Computed values

| crystal | symmetry | theory | result |
|---|---|---|---|
| trigonal MoNb$_3$C$_2$N$_2$ | P3m1 | DFT-PBEsol | bulk modulus K 328 GPa |
| tetragonal ZrSnO$_4$ | I4$_1$/amd | BEEF-vdW | mean atomic volume 14 Å3/atom |